anatase TiO2 with 2 Mg for Ti and 4 Sb for Ti in 12 formula units, lowest arrangement found, stress-free, space group P-1, the ideal anatase cell's axes a ≤ b by PBEsol on r2SCAN+rVV10 geometries (remark: not checked against measurements) → ⟨Z*aa⟩ of Sb 5.51 e, average Born dynamical charge of Sb along b 4.94 e, ⟨Z*cc⟩ of Sb 4.92 e, ⟨Z*aa⟩ of O -2.40 e, average Born dynamical charge of O along b -2.47 e, ⟨Z*cc⟩ of O -2.29 e